First-principles data

Calculations on Ag$_{3}$VS$_{3}$Se [R3m] with GGA-PBEsol yield an E$_{form}$ of -0.37 eV per atom.

Calculations on Li6SbAs [P4/nmm] (2 + 2 superlattice) with WC yield an E$_{form}$ of -0.67 eV per atom.

With GGA-PBEsol, we obtain for intermetallic CuAuAgIn [I-4m2] an E$_{form}$ of -0.07 eV per atom.

With DFT-LDA, we obtain for AlB$_{2}$AsPSb [Cm] (remark: doubtful: it includes the strain energy of another functional's geometry) an E$_{form}$ of 0.04 eV per atom.

Calculations on OsSi$_{2}$ (osmium disilicide) [Fm-3m] with MACE-MPA-0 (machine-learned potential) yield an E$_{form}$ of -0.16 eV per atom. Experimentally, OsSi2 (Cmce) has a formation enthalpy of -114.7 kJ/mol, or -0.3963 eV/atom.

With GGA-PBEsol, we obtain for NiGe2 [Fm-3m] an E$_{form}$ of -0.23 eV per atom.

Calculations on Y2ZnSi2 [Immm] with r²SCAN+D3(BJ)-ATM yield an E$_{form}$ of -0.71 eV per atom.

With r²SCAN+D3(BJ), we obtain for indium sulfide (InS$_{3}$) [P1] an E$_{form}$ of -0.45 eV per atom.

Calculations on Sc$_{4}$PS$_{4}$ [I4/m] with SevenNet-0 (machine-learned potential) yield an E$_{form}$ of -1.84 eV per atom.

Calculations on intermetallic TiPt$_{2}$In [Fm-3m] with r²SCAN+rVV10 (remark: doubtful: it includes the strain energy of another functional's geometry) yield an E$_{form}$ of -0.75 eV per atom.

Calculations on potassium gallium tin sulfide (KGaSnS$_{4}$) [I-4] with PET-MAD-S 1.6 (machine-learned potential) yield an E$_{form}$ of -0.91 eV per atom.

Calculations on niobium silicide (NbSi) [Cmcm] with r²SCAN+SOC (remark: doubtful: it includes the strain energy of another functional's geometry) yield an E$_{form}$ of -0.59 eV per atom.

With HSE, we obtain for intermetallic Ta$_{2}$Mo$_{3}$ [I4/mmm] an E$_{form}$ of -0.22 eV per atom.

With HSE, we obtain for intermetallic CoPd$_{7}$ [Fm-3m] an E$_{form}$ of -0.21 eV per atom.

With rev-vdW-DF2, we obtain for yttrium titanium indium carbide (YTi$_{2}$InC) [P4/mmm] an E$_{form}$ of -0.48 eV per atom.

Calculations on intermetallic La$_{2}$Ag$_{3}$Cu [Cm] with PET-OMat-S (machine-learned potential) yield an E$_{form}$ of -0.28 eV per atom.

Calculations on intermetallic AgSn$_{2}$ [Fm-3m] with PET-OMat-S (machine-learned potential) yield an E$_{form}$ of 0.03 eV per atom.

Calculations on AgPdO2 [Pmmm] with MACE-MPA-0 (machine-learned potential) yield an E$_{form}$ of -0.44 eV per atom.

Calculations on HfNbN [Pmn21] with MACE-MPA-0 (machine-learned potential) yield an E$_{form}$ of -1.13 eV per atom.

Calculations on intermetallic TiAg$_{2}$ [P6/mmm] with MACE-MPA-0 (machine-learned potential) yield an E$_{form}$ of 0.11 eV per atom.

With GGA-PBEsol, we obtain for Cs2PtF4Cl2 [I4/mmm] an E$_{form}$ of -1.90 eV per atom.

With MACE-MPA-0 (machine-learned potential), we obtain for ordered V$_{2}$Si$_{0.25}$Ge$_{0.75}$ [P422] an E$_{form}$ of -0.23 eV per atom.

Calculations on Nb$_{4}$VCrC$_{2}$N$_{4}$ [Cm] with AM05 yield an E$_{form}$ of -0.93 eV per atom.

Calculations on intermetallic AuCuGaAl [Cmme] with r²SCAN yield an E$_{form}$ of -0.11 eV per atom.